chlorinated alpha-Al$_{2}$O$_{3}$(0001), terminal Cl at 5.1 per nm² and bridging OH at 5.1 per nm², reaction O-H* + AlCl3 → O-AlCl2* + HCl (first ligand exchange), calculated in a cell of 1.37 square nanometers by r²SCAN+rVV10 => Δμ$_{z}$ per cell (z outward, surface after the step minus surface before, any gaseous product removed) 0.18 e Å
SiO$_{2}$(101) (α-cristobalite, 4.9 single silanols/nm²), reaction O-H* + SiMe2Cl2 → O-SiMe2Cl* + HCl (first ligand exchange), calculated in a cell of 1.63 square nanometers by transition-state theory on HSE06-D3(BJ)//r²SCAN+rVV10 with a CCSD(T) cluster correction (remark: r2SCAN+rVV10 missed its lab check on barriers) => log10(r/s⁻¹) per free site from the gas at 1 Torr and 100 °C -5.8, log10(r/s⁻¹) per free site from the gas at 1 Torr and 200 °C -4.5, log10(r/s⁻¹) per free site from the gas at 1 Torr and 300 °C -3.7, log10(r/s⁻¹) per free site from the gas at 1 Torr and 400 °C -3.0, log10 k for the surface reaction of the adsorbed reactant (k in s⁻¹, 100 °C) -1.0, log10 k for the surface reaction of the adsorbed reactant (k in s⁻¹, 200 °C) 1.8
InGaZnO4 [P2/m], Li on Zn's site next to Mg on Zn's site, Ga and Zn ordered in rows, charge +1, spin 1, about Cs symmetry, nucleus: Li with 4 O at 1.92 to 1.99 Å, part of the defect, 1.99 Å from the atom with the most spin by HSE06 => a$_{iso}$(⁷Li) -3.32 MHz, dipolar HFCC A$_{dip}$ of ⁷Li (A∥ = A$_{iso}$ + 2A_dip) 1.26 MHz, ⁷Li quadrupole coupling constant (QCC) -0.16 MHz, spin density integrated over the atom's Voronoi cell -0.009 electrons, PAW-sphere s spin population of the atom -0.001 electrons, p-orbital spin population in the atom's PAW sphere -0.002 electrons
gaseous CoHCl, name: chlorohydridocobalt by binary-encounter-Bethe (BEB) theory on Hartree-Fock orbitals with an ωB97M-V threshold (remark: not checked against measurements) => electron-impact total ionization cross section (TICS) at 12 eV 0.0879 Å²
m-HfO$_{2}$, Os incorporated on the Hf sublattice ($\mathrm{Os_{Hf}}$), charge 0, spin 1, about C1 symmetry, nucleus: O with 1 Os at 2.09 Å and 3 Hf at 2.16 to 2.29 Å, 2.09 Å from the atom with the most spin by HSE06 => Fermi contact hyperfine coupling a$_{iso}$ of ¹⁷O -6.17 MHz, ¹⁷O anisotropic HFCC A$_{aniso}$ (A∥ = A$_{iso}$ + 2A_aniso) 2.78 MHz, ¹⁷O C$_{Q}$ -2.84 MHz, EFG asymmetry parameter η 0.41, spin density integrated over the atom's Voronoi cell 0.061 electrons, PAW-sphere s spin population of the atom 0.001 electrons
cubic Y2O3 [Ia-3], N on O's site next to a vacancy of O, charge 0, C1 symmetry, local vibrational mode: the only one, mainly a stretch of Y-N by HSE06 at r²SCAN's lattice (remark: its lab check passed, but had no case like this; may lie within the host's longitudinal optical band) => harmonic wavenumber 644 cm-1
beta-Ga$_{2}$O$_{3}$, Re incorporated on the Ga sublattice ($\mathrm{Re_{Ga}}$), charge +1, spin 3/2, on the Ga site with 6 O at a mean 2.00 Å, about Cs symmetry, nucleus: Ga with 4 O at 1.83 to 1.86 Å, 3.39 Å from the atom with the most spin, mean of 2 alike by HSE06 (remark: the isotropic part lacks core polarization) => A$_{iso}$(⁶⁹Ga) 21.2 MHz, anisotropic part (A∥ − a$_{iso}$)/2 of the ⁶⁹Ga hyperfine interaction 1.25 MHz
3C-SiC, B incorporated on the C sublattice next to B incorporated on the Si sublattice ($\mathrm{B_{C}}$–$\mathrm{B_{Si}}$), 3C polytype, charge -1, spin 1/2, about C3v symmetry, nucleus: C with 4 Si at 1.88 to 1.90 Å, 6.09 Å from the atom with the most spin, mean of 3 alike by HSE06 => ¹³C isotropic hyperfine parameter a$_{iso}$ 6.08 MHz, ¹³C anisotropic hyperfine parameter b (A∥ = a + 2b) 1.21 MHz, spin density integrated over the atom's Voronoi cell 0.011 electrons, PAW-sphere s spin population of the atom 0.001 electrons, p-orbital spin population in the atom's PAW sphere 0.006 electrons
gaseous InMe2(AsH3), name: (arsine)dimethylindium by binary-encounter-Bethe (BEB) theory on G0W0 levels//ωB97X-D3(BJ) (remark: this method missed its lab check) => σ$_{max}$ (total electron-impact ionization) 17.5 Å²
MgZnO2 (Pmc21) with Si on 6.25% of the Zn sites (1.3×10²¹ cm⁻³), ordered alloy, periodic array of neutral dopants, at the undoped r2SCAN lattice, no spin-orbit coupling by HSE06 on r²SCAN geometries (remark: not checked against measurements) => Fermi energy measured from the bottom of the conduction band for rigid filling of the undoped host bands with as many electrons 1.589 eV, DOS(E$_{F}$) of the pristine host under equivalent rigid-band electron doping 3.3e+21 per eV per cm³
β-Si$_{3}$N$_{4}$(0001) surface terminated with 6.0 NH$_{2}$ and 6.0 NH per nm², band of the Mo-N stretch of N bonded to Mo and Si (mixed with the Si-N stretch of N bonded to Mo and Si; twist of NH2 bonded to two Si; one mode per cell) at the reacting site after the step N-MoF5* + NH3 → N-MoF4(NH2)* + HF (earlier: MoF6 binds at N-H and loses F as HF; one surface proton had also moved), cell covering 1.5 square nanometres by r²SCAN+rVV10 (remark: the product may have lower forms) => mean internuclear distance r of the bonds taking part in the stretch 1.767 Å, longitudinal interatomic force constant (Cartesian IFC) of the bond 31.9 eV/Å², contribution of the assigned motion to the band 37 %
Al(MeC(NMe)2)Cl$_{2}$ adsorbed on Al-terminated NiAl(100), Me-amd: N,N'-dimethylacetamidinate by detailed balance with unit sticking on RPBE//rev-vdW-DF2 (remark: the same calculation in rev-vdW-DF2 missed its lab check on binding energies) => log10 of the thermal desorption rate constant k$_{des}$ in s⁻¹ at 200 °C 6.0, log10 of the thermal desorption rate constant k$_{des}$ in s⁻¹ at 300 °C 8.7, log10 of the thermal desorption rate constant k$_{des}$ in s⁻¹ at 400 °C 10.6
amorphous HfOF2, ligand transfer F* + SiCl2(CH3)2 → Cl* + SiFCl(CH3)2, which hands Cl to a top Hf atom (originally bonded to 6 F), 1.39 nm² cell by r²SCAN+rVV10 (remark: one site of one small amorphous model) => r(Cl-Hf) at the TS, bond formed 2.46 Å, r(Si-F) at the TS, bond formed 1.88 Å, Si-Cl separation at the saddle point (bond broken in the reaction) 2.59 Å, F-Hf separation at the saddle point (bond broken in the reaction) 2.08 Å, lower bound on the imaginary frequency of the first-order saddle point 127 cm-1
HfZrO4 [Pc], Y on Zr's site, net spin 2 μB at charge +1 and 1 μB at charge 0 by HSE06 (remark: the same atoms are lower as another defect; such values missed their lab check) => effective mode energy in charge state +1, one-dimensional +1/0 configuration coordinate 29 meV, Franck–Condon shift d$_{FC}$ in charge state 0, from the geometry of charge state +1 1.23 eV, Huang–Rhys factor S for relaxation in charge state 0 from the geometry of charge state +1 32, effective mode energy in charge state 0, one-dimensional +1/0 configuration coordinate 33 meV, PL band width W(0 K) for electron capture by the +1 state 0.54 eV
Mo [Im$\bar{3}$m, cubic], Mg_Mo-O_i pair, 108-site supercell, pair separation 1.84 Å, 4 common host neighbors, O coordinated by 5 Mo by r²SCAN (remark: not checked against measurements; the interaction reaches far, so further shells and periodic images may matter) => E$_{b}$ (positive if bound) 1.295 eV
amorphous In-Ga oxide (In:Ga = 1:5), O atom (bonded to 1 In and 2 Ga; 3.30 Å from the defect) at an O vacancy with two H 3.9 and 4.1 Å away (charge 0; as two H on metals; the missing O was bonded to 3 Ga; the metals nearest to the vacant site are Ga at 2.1 Å, Ga at 2.1 Å, Ga at 2.8 Å, Ga at 2.9 Å and Ga at 2.9 Å) by LAK on r²SCAN geometries (remark: such values missed their lab check; a learned potential made the glass; includes a lasting rearrangement of the glass) => ¹⁷O quadrupole coupling constant (C_Q) 4.56 MHz
BN [F-43m], O on N's site next to a vacancy of B, charge 0, spin 1, about C3v symmetry by PBEsol on HSE06 geometries => total spin population on the B atoms 0.04 electrons, total spin population on the N atoms 1.96 electrons, total spin population on the O atoms 0.01 electrons
the reaction SiBr3CH3* → SiBr3* + CH3* on Si-terminated HfSi(210) (axes b < c < a) by RPBE//rev-vdW-DF2 (remark: the path may rise further; only an estimate, as no saddle converged; further bonds break past the saddle) => energy barrier for the surface reaction from the adsorbed initial state 0.05 eV, energy of the activated complex relative to the reactant in the gas phase 0.13 eV
Zr$_{2}$Al$_{2}$O$_{7}$ with an amorphous structure, one triplet O2 molecule, at one cell's bottleneck, in a ring of 3 Al, 3 Zr and 6 O atoms, centred 0.66 Å from the nearest atom of the undisturbed glass, closest contact O to Zr 2.18 Å by r²SCAN+rVV10 (remark: a learned potential made the glass; bonds of the glass change; the search can miss sites where the gas takes an electron or reacts; for the intact gas, which may also react with the glass) => length of the diffusive jump over the energy barrier 1.8 Å, largest net host-atom displacement for the hop across the barrier 0.6 Å, ΔE‡ for that one hop from the shallower to the deeper site (coarser settings) 0.53 eV, E$_{m}$ of that single hop from its lower-energy site (coarser settings) 0.53 eV
indium on the hafnium site near the interface of a-HfO$_{2}$ on a-InGaZn$_{4}$O$_{7}$, 2.0 Å from interface 2 in a-HfO$_{2}$, coordinated by 8 O by TASK (remark: one site in one model; the glass itself may hold the carrier; includes a wider rearrangement of the stack; not converged with the cell's size; the same calculation in HSE06 missed its lab check) => (0/-1) charge transition level above the a-InGaZn$_{4}$O$_{7}$ VBM 0.40 eV
GaAs (F-43m) with Hg on 3.12% of the Ga sites (6.9×10²⁰ cm⁻³), periodic array of neutral dopants, at the undoped r2SCAN lattice, no spin-orbit coupling by LAK on r²SCAN geometries (remark: not checked against measurements) => free-hole density normalized to the dopant density (p/N$_{dop}$) 1
bare Pt(111) surface, ordered monolayer of the phosphonic acid C8H19O3P (R-PO(OH)2 → RPO3H* + ½ H2, R = octyl) by BEEF-vdW on rev-vdW-DF2 geometries (remark: not checked against measurements; a small difference, which magnifies errors; at one density or more, includes a rearrangement of the surface) => ΔE per added molecule (3.75 → 4.28 molecules/nm², ΔE < 0 favorable) -0.1 eV, ΔE per added molecule (4.28 → 5.00 molecules/nm², ΔE < 0 favorable) 0.0 eV
(100) surface of silicon, initially bare with p(2×2) buckled dimers, after addition of 10.2 chlorine atoms per square nanometer, one impact of a neutral 25 eV Kr atom, incident along the surface normal, on a trajectory passing 1.55 Å from the Cl atom 0.7 Å below the top and 1.81 Å from the Cl atom 1.9 Å below the top, substrate at 0 K by r²SCAN molecular dynamics (remark: one trajectory, not a mean) => final KE of the retained atoms (t = 589 fs) 5.52 eV, ΔE$_{pot}$ at end of run (589 fs) 8.14 eV, energy transferred to the surrounding solid, modelled by damping, over the full 589 fs trajectory 9.20 eV
gaseous AuCl(PF3), name: chloro(trifluorophosphine)gold by binary-encounter-Bethe (BEB) theory on G0W0 levels//ωB97X-D3(BJ) (remark: not checked against measurements) => Maxwell-averaged electron ionisation rate coefficient ⟨σv⟩ at T$_{e}$ = 2 eV 3.1e-16 m³/s, Maxwell-averaged electron ionisation rate coefficient ⟨σv⟩ at T$_{e}$ = 3 eV 2.7e-15 m³/s, Maxwell-averaged electron ionisation rate coefficient ⟨σv⟩ at T$_{e}$ = 5 eV 1.8e-14 m³/s, Maxwell-averaged electron ionisation rate coefficient ⟨σv⟩ at T$_{e}$ = 10 eV 9.6e-14 m³/s
hydroxylated hexagonal La$_{2}$O$_{3}$(0001) with a surface OH concentration of 10.0 × 10¹⁴ cm⁻², reaction O-H* + La(iPrCp)3 → O-La(iPrCp)2* + iPrCpH (first ligand exchange), cell cross-section 1.20 nm² parallel to the surface by rev-vdW-DF2//r²SCAN+rVV10 (remark: r2SCAN+rVV10 missed its lab check on barriers; a higher saddle may lie on the way) => overall reaction barrier, maximum energy rise from any state to a subsequent state, including product desorption 0.94 eV
thermal ALD of NiSi on Ni/Si-terminated NiSi(010) (axes b < a < c) from NiCp2, then SiH3N(CH3)2, doses: 10 Pa for 2 s then 100 Pa for 10 s, with 5 s purges by a mean-field microkinetic model on optB88-vdW//rev-vdW-DF2 (worse than guessing on published processes) (remark: this model missed its lab check; growth from the precursor alone may be false; the model has no sink for the precursor's carbon, so any that stays limits growth; no growth of NiSi, with solid C favoured; that may be false, as this functional puts deposition too far uphill; a gap in growth may be false, as a full layer can jam in the model) => net growth per cycle (GPC) of Ni at 300 °C 0.00 atoms/nm², net growth per cycle (GPC) of Si at 300 °C 0.0070 atoms/nm²
clean W(110) surface, C atom (bonded to 3 H and C; C-C 1.53 Å; one of 2 alike) of intact adsorbed AlEt3, coverage = 0.88/nm2 by r²SCAN ΔSCF on r²SCAN+rVV10 geometries (remark: its lab check passed, but had no case like this; at best metastable, as a reacted form is lower) => C 1s core-level binding energy relative to E$_{F}$ (calibrated against one experimental peak) 284.63 eV
initially bare Pd(111), after adsorbing 1.3 Br per nm², removal of one surface atom as Pd(g), 0.79 nm² cell by r²SCAN+rVV10 (remark: not checked against measurements; an upper bound; its electronic state is in doubt; r2SCAN+rVV10's magnetism here may be an artefact) => energy cost of removal at the easiest site found, with any ligands abstracted from the surface 5.36 eV
Zr-for-Al substitution at the Σ5 (310)[001] STGB of θ-CuAl$_{2}$, most energetically favourable site, 1 impurity atom per 0.91 nm² by r²SCAN => d$_{min}$(Zr-Al) at the Zr solute 2.82 Å, d$_{min}$(Zr-Cu) at the Zr solute 2.96 Å, net Bader charge of the Zr solute 1.17 e, Voronoi volume of the Zr solute 18.3 Å^3
rock-salt MgO, N incorporated on the O sublattice next to a vacant O site ($\mathrm{N_{O}}$–$\mathrm{Va_{O}}$), charge +2, spin 1/2, about C2 symmetry, nucleus: O with 6 Mg at 2.09 to 2.12 Å, 3.03 Å from the atom with the most spin, mean of 2 alike by HSE06 => principal component of A(¹⁷O) with the smallest absolute value 0.03 MHz, principal component of A(¹⁷O) with the second-largest magnitude 0.04 MHz, largest-magnitude principal value of the ¹⁷O hyperfine tensor -8.18 MHz, core-polarisation term of the isotropic ¹⁷O HFCC 2.04 MHz
vapor-phase conversion of Mo(C$_{2}$H$_{5}$)Cl$_{3}$ and Zn(C$_{2}$H$_{5}$)$_{2}$ into Mo(C$_{2}$H$_{5}$)$_{2}$Cl$_{2}$ and Zn(C$_{2}$H$_{5}$)Cl by exchange of ligands by PBE0-D3(BJ)//ωB97X-D3(BJ) (remark: not checked against measurements) => enthalpy of reaction at 298 K -43.7 kJ/mol
reaction Hf(CpH)(NH2)* → Hf(CpH)* + NH2* on Hf/N-terminated HfN(100) by rev-vdW-DF2 => d$_{TS}$(Hf-N), breaking bond 3.16 Å, imaginary frequency of the transition state (magnitude, rigid slab) 176 cm-1, q$_{ads}$(TS), net Bader charge -0.62 e, zero-point vibrational energy correction to the forward reaction barrier -0.01 eV